The initial uptake of tetrakis(dimethylamido)molybdenum with no inhibitor on bare Mo(110) vs. β-Si<sub>3</sub>N<sub>4</sub>(0001) (6.0 nm⁻² OH, 6.0 nm⁻² NH) (gas-phase precursor at a pressure of 10 Pa) was studied in transition-state theory on rev-vdW-DF2//r²SCAN+rVV10 (no better than guessing on published processes) (remark: this method missed its lab check on sticking probabilities; first steps on ideal surfaces, not a film's selectivity; the slab has a lower form; this approach missed its lab check on selectivity; uptake on Mo(110) may be too high; uptake on hydroxylated Si3N4 is rough), where its log10 of the uptake rate on Mo(110) over that on hydroxylated Si<sub>3</sub>N<sub>4</sub> at 150 °C equals 6.6, its log10 of the uptake rate on Mo(110) over that on hydroxylated Si<sub>3</sub>N<sub>4</sub> at 250 °C equals 6.9 and its log10 of the uptake rate on Mo(110) over that on hydroxylated Si<sub>3</sub>N<sub>4</sub> at 350 °C equals 7.0.